First-principles data

| formula | space group | case | functional | density of states within about 0.2 eV of the Fermi level [states/eV per atom] |
|---|---|---|---|---|
| La₃Pd₂Sn₄ | C2/m | - | HSE06 | 0.395 |
| NbRhAl₂ | - | (110) surface slab, thickness ≈ 8 Å, indices referred to the ordered cell | MS-B86bl | 0.619 |